Q: What does r²SCAN+rVV10 give for Sn3As2Se6 (P-3)?
A: The nearest neighbours (As–Se) is 2.42 Å and the nearest neighbours (Sn–Se) is 2.96 Å.

Task: estimate the r²SCAN+rVV10 result for Nb3Se2S4 (P3m1).
Answer: nearest neighbours (Nb–S) 2.49 Å and nearest neighbours (Nb–Se) 2.59 Å

Task: estimate the r²SCAN+U result for Cs2KUCl6 (Fm-3m).
Answer: nearest neighbours (U–Cl) 2.75 Å, nearest neighbours (K–Cl) 2.97 Å and nearest neighbours (Cs–Cl) 4.04 Å

Task: estimate the r²SCAN+U result for PaNpVO6 (P-31c).
Answer: nearest neighbours (V–O) 2.03 Å, nearest neighbours (Pa–O) 2.18 Å and nearest neighbours (Np–O) 2.28 Å

Task: estimate the r2SCAN result for Rb2Zn3(P2O7)2 (P21).
Answer: nearest neighbours (P–O) 1.51 Å, nearest neighbours (Zn–O) 1.92 Å and nearest neighbours (Rb–O) 2.87 Å

Q: What does r²SCAN+rVV10 give for Rb2CuBr4 (P4/mmm)?
A: The nearest neighbours (Cu–Br) is 2.43 Å and the nearest neighbours (Rb–Br) is 3.48 Å.

Task: estimate the r2SCAN result for Y2NiZn5 (Cmcm).
Answer: nearest neighbours (Ni–Zn) 2.41 Å, nearest neighbours (Zn–Zn) 2.48 Å, nearest neighbours (Y–Ni) 2.95 Å and nearest neighbours (Y–Zn) 2.96 Å

Task: estimate the r2SCAN result for PuIr2Si2 (P4/nmm).
Answer: nearest neighbours (Ir–Si) 2.39 Å and nearest neighbours (Pu–Ir) 3.14 Å

Q: What does r²SCAN+rVV10 give for Cs2Ac2US6 (C2/m)?
A: The nearest neighbours (U–S) is 2.72 Å, the nearest neighbours (Ac–S) is 2.97 Å and the nearest neighbours (Cs–S) is 3.53 Å.

Q: What does r2SCAN give for Ca4Au3Ge (Pmm2)?
A: The nearest neighbours (Au–Au) is 2.87 Å, the nearest neighbours (Au–Ge) is 2.87 Å, the nearest neighbours (Ca–Ge) is 3.08 Å and the nearest neighbours (Ca–Au) is 3.09 Å.

Task: estimate the r2SCAN result for EuRhF6 (Fm-3m).
Answer: nearest neighbours (Rh–F) 1.96 Å and nearest neighbours (Eu–F) 2.24 Å

Task: estimate the r2SCAN result for CeIrIn2 (Cmcm).
Answer: nearest neighbours (Ce–Ir) 2.82 Å and nearest neighbours (Ir–In) 2.82 Å

Q: What does r2SCAN give for La2MnPt4Ge3 (P-4m2)?
A: The nearest neighbours (Pt–Ge) is 2.47 Å, the nearest neighbours (Mn–Pt) is 2.55 Å and the nearest neighbours (La–Ge) is 3.33 Å.

Task: estimate the r²SCAN+rVV10 result for Ba3GeCl2 (Immm).
Answer: nearest neighbours (Ba–Ge) 3.24 Å and nearest neighbours (Ba–Cl) 3.26 Å

Q: What does r²SCAN+rVV10 give for Ba2SrCu (Cmcm)?
A: The nearest neighbours (Sr–Cu) is 3.13 Å and the nearest neighbours (Ba–Cu) is 3.33 Å.

Q: What does r2SCAN give for CmWN3 (Ama2)?
A: The nearest neighbours (W–N) is 1.80 Å and the nearest neighbours (Cm–N) is 2.34 Å.

Task: estimate the r2SCAN result for LiAgRhCl6 (P-31c).
Answer: nearest neighbours (Rh–Cl) 2.34 Å, nearest neighbours (Li–Cl) 2.49 Å and nearest neighbours (Ag–Cl) 2.67 Å

Task: estimate the r2SCAN result for KBaPdH3 (P63/mmc).
Answer: nearest neighbours (Pd–H) 1.70 Å, nearest neighbours (K–H) 2.54 Å and nearest neighbours (Ba–Pd) 3.13 Å

Q: What does r²SCAN+rVV10 give for Ag2AuSnTe4 (I-42m)?
A: The nearest neighbours (Au–Te) is 2.70 Å, the nearest neighbours (Ag–Te) is 2.74 Å and the nearest neighbours (Sn–Te) is 2.80 Å.

Q: What does r2SCAN give for Ti2RuPd (P4/mmm)?
A: The nearest neighbours (Ti–Pd) is 2.69 Å and the nearest neighbours (Ti–Ru) is 2.69 Å.

Q: What does r2SCAN give for Rh2Pd5Pt5 (C2/m)?
A: The nearest neighbours (Rh–Rh) is 2.69 Å, the nearest neighbours (Rh–Pt) is 2.70 Å, the nearest neighbours (Rh–Pd) is 2.71 Å, the nearest neighbours (Pt–Pt) is 2.73 Å and the nearest neighbours (Pd–Pt) is 2.75 Å.

Task: estimate the r²SCAN+U result for SrMnF4 (Cmc21).
Answer: nearest neighbours (Mn–F) 2.06 Å and nearest neighbours (Sr–F) 2.42 Å

Task: estimate the r2SCAN result for Sc6Co5Al7 (P63/mcm).
Answer: nearest neighbours (Co–Al) 2.51 Å and nearest neighbours (Sc–Co) 2.89 Å

Task: estimate the r²SCAN+rVV10 result for Ba2GeSbAs (P21/m).
Answer: nearest neighbours (Ge–As) 2.39 Å, nearest neighbours (Ge–Sb) 2.81 Å and nearest neighbours (Ba–As) 3.13 Å

Task: estimate the r2SCAN result for Sc2Zn2In (Cmmm).
Answer: nearest neighbours (Zn–Zn) 2.49 Å, nearest neighbours (Zn–In) 2.78 Å and nearest neighbours (Sc–Zn) 2.88 Å

Q: What does r2SCAN give for Pd3Au3In (R-3m)?
A: The nearest neighbours (Pd–Au) is 2.74 Å and the nearest neighbours (Pd–In) is 2.74 Å.

Task: estimate the r2SCAN result for ThNi4Cd (F-43m).
Answer: nearest neighbours (Ni–Ni) 2.48 Å, nearest neighbours (Ni–Cd) 2.94 Å and nearest neighbours (Th–Ni) 2.94 Å

Task: estimate the r²SCAN+rVV10 result for C12H14N2O5 (P-1).
Answer: nearest neighbours (H–O) 0.98 Å, nearest neighbours (C–H) 1.08 Å, nearest neighbours (C–O) 1.23 Å, nearest neighbours (C–N) 1.34 Å and nearest neighbours (C–C) 1.39 Å

Task: estimate the r2SCAN result for Ag2ZnGa (Imm2).
Answer: nearest neighbours (Ag–Ga) 2.75 Å and nearest neighbours (Ag–Zn) 2.75 Å

Q: What does r2SCAN give for Ba5Ge4 (C2/m)?
A: The nearest neighbours (Ge–Ge) is 2.63 Å and the nearest neighbours (Ba–Ge) is 3.42 Å.

Q: What does r²SCAN+rVV10 give for BaAg2F5 (C2/m)?
A: The nearest neighbours (Ag–F) is 2.17 Å and the nearest neighbours (Ba–F) is 2.84 Å.

Task: estimate the r²SCAN+U result for CuFe(PO4)2 (P1).
Answer: nearest neighbours (P–O) 1.50 Å, nearest neighbours (Fe–O) 1.87 Å and nearest neighbours (Cu–O) 1.89 Å